Calculated properties

* hexafluoroacetylacetone (enol) adsorbed on α-cristobalite SiO2(101) with 4.9 Si-CH3 per nm², molecularly adsorbed at 0.61 per nm²: rev-vdW-DF2//r2SCAN+rVV10 (remark: not checked against measurements) electronic adsorption energy ΔE_ads, exothermic negative -0.36 eV
* WCl5/Si(100)-(2×1)-H (one H bonded to each dimer atom), molecularly adsorbed at 0.85 per nm²: r2SCAN+rVV10 (remark: not checked against measurements) electronic adsorption energy ΔE_ads, exothermic negative -0.77 eV